Relaxed structures from a DFT study of V on Si's site at the Si core of the Frank partial of vacancy type in SiC (P63mc)

They can include metastable forms and reference structures, such as a clean host or a free molecule. Learned potentials proposed many of the starting structures, and made any amorphous part.

The defect in the dipole's cell (C360Si359V, net moment 1 μB), relaxed in r2SCAN:
720
Lattice="15.9459 -19.0004 0.0069 16.0182 19.0004 0.1043 0 0 12.3107" pbc="T T T"
C 15.934 -9.074 0.031
Si 19.47 -8.436 0.049
C 21.249 -8.999 0.053
C 14.194 -6.488 0.05
C 19.476 -6.548 0.073
Si 15.98 -5.93 0.069
Si 21.23 -5.866 0.077
C 16.029 -4.06 0.106
C 21.243 -4.001 0.104
C 10.709 -3.707 0.068
Si 17.793 -3.438 0.111
Si 12.549 -3.336 0.104
C 26.552 -3.325 0.149
C 8.99 2.864 0.12
Si 21.249 3.989 0.148
C 10.689 5.604 0.117
Si 7.117 5.745 0.067
C 16.011 5.931 0.124
C 21.276 5.851 0.107
Si 12.457 6.375 0.12
Si 17.771 6.572 0.116
C 7.126 7.652 0.065
C 12.467 8.254 0.097
C 17.768 8.465 0.091
Si 10.658 8.681 0.087
Si 15.991 9.079 0.091
C 10.66 10.565 0.065
C 17.872 -1.565 0.151
C 12.692 -1.511 0.188
Si 10.981 -0.87 0.236
Si 16.133 -0.935 0.162
Si 21.355 -0.913 0.154
C 16.126 0.93 0.195
Si 14.39 1.55 0.209
Si 19.539 1.551 0.224
C 14.295 3.41 0.164
C 19.493 3.422 0.157
Si 10.734 3.745 0.155
Si 16.033 4.057 0.154
C 11.044 0.918 0.295
C 21.276 0.916 0.306
Si 9.224 1.024 0.399
Si 6.357 0.232 1.223
C 4.494 -0.356 1.344
C 25.26 0.457 1.345
C 7.999 -3.316 1.406
C 2.631 -2.9 1.443
Si 4.459 -2.305 1.417
Si 0.793 0.326 1.424
C 16.784 -16.752 1.468
C 18.618 -14.2 1.519
C 13.233 -14.038 1.499
Si 15.031 -13.488 1.512
Si 20.406 -13.519 1.548
C 15.041 -11.57 1.542
C 9.73 -11.099 1.518
Si 13.285 -10.822 1.536
C 7.945 -8.386 1.501
Si 11.513 -8.147 1.538
C 6.165 -5.673 1.476
Si 7.97 -5.223 1.462
Si 24.222 -1.1 1.545
C 30.899 -0.303 1.536
Si 27.188 0.532 1.479
C 6.35 2.285 1.479
Si 2.665 2.878 1.468
C 20.4 -11.59 1.574
Si 18.606 -10.997 1.562
C 18.596 -9.097 1.582
C 13.264 -8.931 1.554
C 23.922 -8.749 1.601
Si 16.828 -8.457 1.577
Si 22.115 -8.307 1.596
C 16.841 -6.568 1.605
C 22.114 -6.439 1.612
C 11.518 -6.265 1.556
Si 18.606 -5.938 1.615
Si 13.338 -5.832 1.592
Si 23.86 -5.712 1.603
C 18.64 -4.065 1.646
C 13.397 -3.983 1.639
C 23.843 -3.891 1.602
Si 20.389 -3.406 1.646
Si 9.817 -3.01 1.61
Si 25.492 -2.97 1.624
C 29.128 -2.925 1.573
C 27.367 2.52 1.562
Si 29.188 3.027 1.574
Si 8.039 3.307 1.632
Si 23.878 3.796 1.575
C 8.029 5.217 1.618
C 23.933 5.644 1.587
Si 25.754 6.002 1.6
Si 9.777 6.096 1.647
Si 20.415 6.509 1.643
C 9.796 7.981 1.629
Si 7.98 8.372 1.606
C 15.123 8.424 1.635
C 20.418 8.391 1.621
Si 23.994 8.724 1.608
Si 13.329 8.942 1.631
Si 18.655 9.078 1.625
C 13.318 10.843 1.607
C 18.642 10.977 1.606
Si 11.509 11.296 1.603
Si 22.202 11.416 1.602
Si 16.858 11.634 1.603
C 11.494 13.214 1.59
C 16.842 13.557 1.582
Si 13.218 14.094 1.58
Si 18.64 14.175 1.575
Si 14.984 16.759 1.557
Si 15.181 -3.418 1.65
C 15.277 -1.554 1.699
C 20.486 -1.544 1.686
Si 13.55 -0.915 1.725
Si 18.729 -0.937 1.695
Si 16.959 1.562 1.733
C 11.68 3.321 1.706
C 16.896 3.439 1.697
C 22.093 3.359 1.691
Si 13.411 3.99 1.697
Si 18.642 4.056 1.692
C 13.372 5.841 1.663
C 18.641 5.932 1.659
Si 15.126 6.537 1.659
C 9.951 -1.179 1.804
C 13.569 0.927 1.758
C 18.696 0.928 1.753
Si 11.829 1.506 1.809
Si 22.167 1.513 1.884
C 8.765 -0.068 2.046
C 7.283 -0.558 2.611
Si 24.48 1.274 2.83
Si 7.182 -2.509 2.9
Si 3.568 0.306 2.916
C 14.042 -16.691 3.003
Si 15.874 -16.097 3.012
C 15.913 -14.172 3.046
Si 12.382 -13.297 3.043
Si 8.846 -7.848 3.04
C 8.832 -5.949 3.018
Si 5.314 -4.946 3.007
C 5.348 -3.002 2.966
C 1.722 -0.324 2.953
C 28.062 -0.27 3.039
C 3.588 2.238 2.998
Si 5.405 2.908 3.026
Si 17.713 -13.556 3.062
C 17.716 -11.637 3.093
C 12.383 -11.384 3.07
Si 15.941 -10.97 3.087
Si 21.263 -10.886 3.122
Si 10.636 -10.569 3.06
C 15.934 -9.074 3.109
C 21.25 -8.998 3.13
C 10.599 -8.677 3.07
Si 14.176 -8.366 3.101
Si 19.471 -8.436 3.127
Si 24.797 -8.042 3.141
C 14.194 -6.488 3.128
C 24.798 -6.171 3.139
Si 15.979 -5.93 3.147
Si 10.66 -5.571 3.095
Si 26.519 -5.268 3.138
C 10.709 -3.707 3.145
Si 22.985 -3.318 3.138
C 26.495 -3.338 3.145
Si 28.163 -2.331 3.102
C 23.148 -1.421 3.112
Si 29.963 0.357 3.072
C 24.699 3.092 3.094
Si 26.544 3.325 3.111
C 5.383 4.871 3.08
C 26.601 5.247 3.135
Si 7.117 5.745 3.144
Si 23.075 6.329 3.139
C 7.126 7.653 3.143
C 23.077 8.204 3.145
C 10.662 10.562 3.143
C 21.304 10.847 3.143
C 15.974 10.982 3.146
Si 14.174 11.553 3.142
Si 19.539 11.587 3.141
C 14.148 13.495 3.121
C 19.529 13.508 3.118
Si 15.931 14.189 3.117
C 15.911 16.118 3.097
Si 17.733 16.752 3.084
C 19.478 -6.548 3.15
Si 21.232 -5.867 3.153
C 16.027 -4.06 3.184
C 21.248 -4.001 3.174
Si 17.79 -3.438 3.19
Si 12.548 -3.336 3.182
C 17.87 -1.565 3.229
Si 16.131 -0.935 3.24
Si 21.353 -0.914 3.23
C 8.99 2.864 3.198
C 14.294 3.41 3.241
C 19.493 3.422 3.235
Si 10.734 3.745 3.233
Si 21.249 3.99 3.225
Si 16.033 4.057 3.232
C 10.689 5.604 3.194
C 16.011 5.931 3.202
C 21.276 5.851 3.184
Si 12.458 6.375 3.198
Si 17.771 6.572 3.194
C 12.468 8.253 3.175
C 17.768 8.464 3.169
Si 10.659 8.68 3.165
Si 21.322 8.957 3.156
Si 15.992 9.079 3.169
C 12.691 -1.511 3.265
Si 10.981 -0.87 3.314
C 16.126 0.93 3.272
Si 14.39 1.55 3.287
Si 19.539 1.551 3.302
C 11.044 0.918 3.373
C 21.275 0.916 3.383
Si 9.224 1.024 3.476
Si 6.357 0.232 4.3
C 4.495 -0.356 4.421
C 25.258 0.459 4.422
C 16.784 -16.752 4.545
Si 7.97 -5.223 4.539
C 7.999 -3.316 4.484
C 2.633 -2.901 4.52
Si 4.46 -2.305 4.494
Si 0.792 0.325 4.501
Si 2.665 2.878 4.546
C 18.617 -14.2 4.597
C 13.233 -14.038 4.577
Si 15.031 -13.488 4.59
Si 20.406 -13.519 4.625
C 15.041 -11.57 4.62
C 9.73 -11.099 4.595
Si 18.606 -10.997 4.639
Si 13.285 -10.822 4.613
C 13.264 -8.93 4.632
C 7.944 -8.386 4.579
Si 11.513 -8.147 4.616
C 11.518 -6.265 4.634
C 6.165 -5.673 4.553
C 29.116 -2.933 4.642
Si 24.223 -1.104 4.616
C 30.896 -0.306 4.613
Si 27.186 0.531 4.555
C 6.35 2.285 4.557
C 27.366 2.52 4.639
Si 14.978 16.756 4.63
C 20.4 -11.589 4.652
C 18.596 -9.097 4.659
C 23.923 -8.749 4.679
Si 16.828 -8.457 4.655
Si 22.116 -8.307 4.674
C 16.841 -6.568 4.682
C 22.115 -6.439 4.688
Si 18.607 -5.938 4.692
Si 13.338 -5.832 4.67
Si 23.862 -5.712 4.678
C 18.642 -4.065 4.721
C 13.396 -3.983 4.717
C 23.841 -3.892 4.676
Si 15.18 -3.418 4.728
Si 20.392 -3.405 4.72
Si 9.817 -3.01 4.688
Si 25.493 -2.975 4.669
Si 29.188 3.026 4.651
Si 8.039 3.307 4.71
Si 23.878 3.799 4.655
C 8.029 5.217 4.696
C 23.933 5.646 4.666
C 13.372 5.841 4.741
C 18.641 5.932 4.736
Si 25.754 6.003 4.678
Si 9.777 6.096 4.725
Si 15.126 6.537 4.737
Si 20.416 6.508 4.721
C 9.796 7.98 4.706
Si 7.981 8.373 4.684
C 15.123 8.423 4.712
C 20.418 8.391 4.699
Si 23.994 8.724 4.686
Si 13.329 8.941 4.709
Si 18.655 9.078 4.703
C 13.319 10.841 4.685
C 18.642 10.977 4.684
Si 11.51 11.297 4.68
Si 22.202 11.416 4.679
Si 16.858 11.634 4.681
C 11.498 13.212 4.667
C 16.842 13.556 4.659
Si 13.219 14.089 4.657
Si 18.64 14.175 4.653
C 15.276 -1.554 4.777
C 20.485 -1.545 4.762
Si 13.55 -0.915 4.803
Si 18.728 -0.937 4.772
C 13.569 0.927 4.835
C 18.695 0.928 4.83
Si 16.958 1.562 4.811
C 11.68 3.321 4.784
C 16.896 3.439 4.775
C 22.093 3.359 4.769
Si 13.411 3.99 4.775
Si 18.642 4.056 4.77
C 9.951 -1.179 4.882
Si 11.829 1.507 4.886
Si 22.167 1.513 4.961
C 8.765 -0.068 5.124
C 7.283 -0.558 5.689
Si 24.479 1.274 5.908
C 5.348 -3.002 6.044
Si 7.182 -2.509 5.978
C 1.722 -0.323 6.029
Si 3.569 0.306 5.993
C 14.042 -16.691 6.081
Si 15.874 -16.097 6.09
C 15.913 -14.172 6.124
Si 17.713 -13.556 6.139
Si 12.382 -13.297 6.121
C 12.383 -11.384 6.148
Si 10.636 -10.569 6.138
C 10.599 -8.677 6.148
Si 8.846 -7.848 6.117
C 8.832 -5.949 6.096
Si 5.314 -4.946 6.084
C 28.062 -0.269 6.115
Si 29.964 0.357 6.148
C 3.588 2.238 6.076
Si 5.405 2.908 6.104
C 17.716 -11.637 6.171
Si 15.941 -10.97 6.164
Si 21.263 -10.886 6.199
C 15.934 -9.074 6.186
C 21.25 -8.998 6.207
Si 14.176 -8.366 6.179
Si 19.471 -8.436 6.204
Si 24.797 -8.042 6.218
C 14.194 -6.488 6.206
C 19.478 -6.548 6.227
C 24.798 -6.171 6.216
Si 15.979 -5.93 6.224
Si 21.232 -5.867 6.23
Si 10.66 -5.571 6.173
Si 26.519 -5.267 6.208
C 21.249 -4.001 6.25
C 10.709 -3.707 6.223
Si 22.986 -3.318 6.212
C 26.496 -3.337 6.188
Si 28.164 -2.331 6.173
C 23.148 -1.421 6.183
C 24.699 3.092 6.172
Si 26.544 3.325 6.188
C 5.383 4.871 6.157
C 26.601 5.247 6.212
Si 7.117 5.745 6.222
Si 23.075 6.328 6.217
C 7.126 7.653 6.22
C 23.077 8.203 6.223
C 17.768 8.464 6.247
Si 10.659 8.68 6.242
Si 21.322 8.956 6.234
Si 15.992 9.079 6.246
C 10.662 10.562 6.221
C 21.304 10.847 6.221
C 15.974 10.982 6.224
Si 14.174 11.554 6.22
Si 19.539 11.587 6.219
C 14.148 13.496 6.2
C 19.529 13.508 6.196
Si 15.931 14.189 6.194
C 15.912 16.119 6.169
Si 17.734 16.752 6.159
C 16.027 -4.06 6.261
Si 17.79 -3.438 6.266
Si 12.548 -3.336 6.26
C 17.87 -1.565 6.306
C 12.691 -1.511 6.343
Si 16.131 -0.935 6.317
Si 21.353 -0.914 6.306
C 8.99 2.864 6.275
C 14.294 3.41 6.319
C 19.493 3.422 6.313
Si 10.734 3.745 6.31
Si 21.249 3.989 6.303
Si 16.033 4.057 6.31
C 10.689 5.604 6.272
C 16.011 5.931 6.28
C 21.276 5.851 6.262
Si 12.458 6.375 6.275
Si 17.771 6.572 6.272
C 12.468 8.254 6.253
Si 10.981 -0.87 6.392
C 16.125 0.93 6.35
Si 14.39 1.55 6.364
Si 19.539 1.551 6.379
C 11.044 0.918 6.451
C 21.274 0.915 6.46
Si 9.224 1.024 6.554
Si 6.357 0.232 7.378
C 4.494 -0.356 7.499
C 25.26 0.458 7.498
C 16.785 -16.751 7.623
C 6.165 -5.673 7.631
Si 7.97 -5.223 7.617
C 7.999 -3.316 7.561
C 2.631 -2.9 7.598
Si 4.459 -2.305 7.572
Si 0.793 0.326 7.578
Si 27.189 0.532 7.631
C 6.35 2.285 7.634
Si 2.666 2.879 7.623
C 18.618 -14.2 7.674
C 13.233 -14.038 7.655
Si 15.031 -13.488 7.667
Si 20.406 -13.519 7.703
C 15.041 -11.57 7.697
C 20.4 -11.589 7.729
C 9.73 -11.099 7.673
Si 18.606 -10.997 7.717
Si 13.285 -10.823 7.691
C 18.596 -9.097 7.736
C 13.264 -8.931 7.71
Si 16.828 -8.457 7.732
C 7.945 -8.386 7.656
Si 11.513 -8.147 7.694
C 11.518 -6.265 7.712
Si 13.338 -5.832 7.747
Si 25.493 -2.968 7.716
C 29.131 -2.924 7.71
Si 24.219 -1.1 7.687
C 30.899 -0.303 7.689
C 27.366 2.52 7.716
Si 29.188 3.027 7.729
Si 23.878 3.795 7.734
C 23.933 5.643 7.745
C 11.493 13.216 7.744
C 16.842 13.557 7.737
Si 13.219 14.095 7.735
Si 18.64 14.175 7.73
Si 14.985 16.759 7.702
C 23.922 -8.749 7.756
Si 22.116 -8.307 7.751
C 16.841 -6.568 7.759
C 22.114 -6.439 7.765
Si 18.606 -5.938 7.769
Si 23.861 -5.711 7.754
C 18.64 -4.065 7.797
C 13.397 -3.983 7.794
C 23.844 -3.891 7.751
Si 15.181 -3.418 7.806
Si 20.389 -3.406 7.795
Si 9.817 -3.01 7.765
C 20.485 -1.545 7.838
Si 18.728 -0.937 7.849
Si 8.039 3.307 7.788
C 22.093 3.357 7.846
Si 18.642 4.056 7.847
C 8.029 5.217 7.774
C 13.372 5.842 7.819
C 18.641 5.932 7.814
Si 25.754 6.002 7.756
Si 9.777 6.096 7.803
Si 15.126 6.537 7.814
Si 20.415 6.508 7.799
C 9.796 7.981 7.784
Si 7.98 8.373 7.761
C 15.123 8.424 7.79
C 20.418 8.391 7.777
Si 23.994 8.723 7.764
Si 13.329 8.942 7.787
Si 18.655 9.078 7.781
C 13.318 10.843 7.763
C 18.642 10.977 7.761
Si 11.509 11.297 7.757
Si 22.202 11.416 7.757
Si 16.858 11.634 7.759
C 15.277 -1.554 7.855
Si 13.55 -0.915 7.88
C 13.569 0.927 7.913
C 18.695 0.928 7.908
Si 16.959 1.562 7.888
C 11.68 3.321 7.861
C 16.896 3.439 7.852
Si 13.411 3.99 7.853
C 9.95 -1.179 7.96
Si 11.829 1.506 7.964
Si 22.168 1.511 8.038
C 8.765 -0.068 8.202
C 7.283 -0.558 8.766
Si 24.479 1.261 8.989
C 5.347 -3.002 9.122
Si 7.182 -2.509 9.055
C 1.722 -0.323 9.107
Si 3.568 0.307 9.071
C 14.044 -16.689 9.158
Si 15.876 -16.096 9.168
C 15.914 -14.172 9.201
Si 17.713 -13.556 9.217
Si 12.381 -13.299 9.199
C 17.716 -11.637 9.248
C 12.382 -11.385 9.225
Si 15.941 -10.97 9.242
Si 10.636 -10.569 9.215
C 10.599 -8.678 9.226
Si 8.846 -7.848 9.195
C 8.832 -5.949 9.174
Si 5.314 -4.946 9.162
C 26.56 -3.319 9.181
Si 28.189 -2.309 9.241
C 28.073 -0.264 9.19
Si 29.968 0.361 9.225
C 3.588 2.238 9.154
Si 5.405 2.908 9.182
C 5.383 4.871 9.235
C 15.909 16.12 9.249
Si 17.732 16.752 9.238
Si 21.263 -10.887 9.276
C 15.934 -9.074 9.264
C 21.249 -8.999 9.284
Si 14.177 -8.366 9.256
Si 19.47 -8.436 9.282
Si 24.792 -8.042 9.297
C 14.194 -6.488 9.284
C 19.476 -6.548 9.304
C 24.789 -6.171 9.296
Si 15.98 -5.93 9.302
Si 21.23 -5.866 9.307
Si 10.661 -5.571 9.25
Si 26.509 -5.277 9.288
C 16.029 -4.06 9.339
C 21.244 -4.001 9.32
C 10.709 -3.707 9.301
Si 17.793 -3.438 9.344
Si 12.549 -3.336 9.338
Si 22.983 -3.309 9.287
C 23.147 -1.419 9.251
C 24.698 3.083 9.253
Si 26.543 3.32 9.267
C 26.6 5.244 9.29
C 10.689 5.604 9.35
Si 7.117 5.745 9.299
C 21.276 5.85 9.34
Si 23.075 6.328 9.295
Si 17.771 6.572 9.349
C 7.126 7.652 9.298
C 23.077 8.203 9.301
C 12.467 8.254 9.33
C 17.768 8.465 9.324
Si 10.658 8.681 9.32
Si 21.322 8.956 9.311
Si 15.991 9.08 9.324
C 10.66 10.565 9.299
C 21.304 10.847 9.299
C 15.974 10.983 9.302
Si 14.174 11.555 9.297
Si 19.539 11.587 9.296
C 14.147 13.498 9.277
C 19.529 13.508 9.274
Si 15.93 14.191 9.272
C 17.872 -1.565 9.385
C 12.692 -1.511 9.421
Si 16.133 -0.935 9.395
Si 21.353 -0.913 9.382
C 16.126 0.93 9.428
Si 14.39 1.55 9.442
C 8.99 2.864 9.353
C 14.294 3.41 9.397
C 19.493 3.422 9.39
Si 10.734 3.745 9.388
Si 21.249 3.989 9.381
Si 16.033 4.057 9.387
C 16.011 5.931 9.357
Si 12.457 6.375 9.353
Si 10.981 -0.87 9.47
C 11.044 0.918 9.528
C 21.276 0.916 9.538
Si 19.539 1.551 9.457
Si 9.224 1.024 9.632
Si 6.357 0.232 10.456
C 7.999 -3.316 10.639
Si 4.459 -2.305 10.65
C 4.494 -0.356 10.577
C 25.257 0.43 10.577
C 16.785 -16.751 10.701
C 13.232 -14.039 10.732
Si 15.031 -13.488 10.745
C 7.945 -8.386 10.734
C 6.165 -5.673 10.709
Si 7.97 -5.223 10.695
C 2.631 -2.9 10.676
Si 0.793 0.326 10.656
Si 27.188 0.522 10.71
C 6.35 2.285 10.712
Si 2.666 2.878 10.701
C 18.618 -14.2 10.752
Si 20.406 -13.519 10.78
C 15.041 -11.57 10.775
C 20.4 -11.589 10.807
C 9.73 -11.1 10.751
Si 18.607 -10.997 10.795
Si 13.285 -10.823 10.769
C 18.596 -9.097 10.814
C 13.264 -8.931 10.787
C 23.92 -8.75 10.834
Si 16.828 -8.457 10.81
Si 22.112 -8.31 10.829
Si 11.513 -8.147 10.771
C 16.842 -6.568 10.837
C 22.106 -6.445 10.844
C 11.519 -6.265 10.789
Si 18.607 -5.938 10.847
Si 13.338 -5.832 10.825
Si 23.847 -5.705 10.834
C 23.779 -3.887 10.833
V 25.614 -3.113 10.82
Si 9.817 -3.01 10.843
C 29.118 -2.925 10.797
Si 24.221 -1.157 10.768
C 30.898 -0.303 10.768
C 27.365 2.515 10.795
Si 29.188 3.025 10.807
Si 23.878 3.795 10.811
C 23.933 5.643 10.821
Si 25.754 6.001 10.834
Si 7.98 8.372 10.839
Si 23.994 8.723 10.841
C 13.318 10.843 10.841
C 18.641 10.977 10.839
Si 11.509 11.298 10.835
Si 22.202 11.416 10.835
Si 16.858 11.635 10.836
C 11.497 13.219 10.822
C 16.842 13.557 10.815
Si 13.22 14.095 10.813
Si 18.64 14.175 10.808
Si 14.981 16.759 10.786
C 18.645 -4.065 10.876
C 13.397 -3.983 10.872
Si 15.181 -3.418 10.883
Si 20.397 -3.407 10.876
C 15.277 -1.554 10.932
C 20.492 -1.545 10.917
Si 18.732 -0.938 10.928
Si 8.039 3.307 10.865
C 11.68 3.321 10.939
C 16.896 3.439 10.93
C 22.093 3.358 10.924
Si 13.411 3.99 10.931
Si 18.642 4.056 10.925
C 8.029 5.217 10.851
C 13.372 5.842 10.897
C 18.641 5.932 10.892
Si 9.777 6.096 10.88
Si 15.126 6.537 10.892
Si 20.415 6.508 10.877
C 9.796 7.981 10.862
C 15.123 8.424 10.868
C 20.417 8.391 10.854
Si 13.329 8.942 10.864
Si 18.655 9.078 10.858
C 9.95 -1.179 11.038
Si 13.55 -0.915 10.958
C 13.569 0.927 10.991
C 18.697 0.927 10.986
Si 11.829 1.506 11.042
Si 16.959 1.562 10.966
Si 22.169 1.512 11.116
C 8.765 -0.068 11.279
C 7.283 -0.558 11.844
Si 7.182 -2.509 12.133
Si 3.568 0.306 12.149
Si 24.478 1.261 12.057
C 14.044 -16.689 12.236
Si 15.875 -16.096 12.245
Si 5.314 -4.946 12.24
C 5.347 -3.002 12.199
C 1.721 -0.323 12.185
C 3.588 2.238 12.232
C 15.914 -14.172 12.279
Si 17.713 -13.556 12.295
Si 12.381 -13.298 12.276
C 17.716 -11.637 12.326
C 12.383 -11.385 12.303
Si 15.941 -10.97 12.32
Si 10.636 -10.569 12.293
C 10.599 -8.678 12.303
Si 14.177 -8.366 12.334
Si 8.846 -7.848 12.273
C 8.832 -5.949 12.251
Si 10.661 -5.571 12.328
Si 28.185 -2.31 12.341
C 28.073 -0.264 12.275
Si 29.968 0.361 12.306
Si 5.405 2.908 12.259
C 24.699 3.084 12.326
Si 26.543 3.321 12.343
C 5.383 4.871 12.313
C 15.909 16.12 12.329
Si 17.732 16.752 12.316
Si 21.263 -10.887 12.355
Si 24.792 -8.043 12.373
C 24.789 -6.172 12.371
Si 26.509 -5.279 12.37
Si 22.983 -3.31 12.375
C 23.152 -1.42 12.352
C 26.601 5.245 12.368
Si 23.075 6.328 12.372
C 23.077 8.204 12.378
Si 21.322 8.957 12.389
C 21.304 10.847 12.376
C 15.974 10.983 12.38
Si 14.174 11.555 12.375
Si 19.539 11.587 12.374
C 14.147 13.498 12.355
C 19.529 13.508 12.352
Si 15.93 14.19 12.35
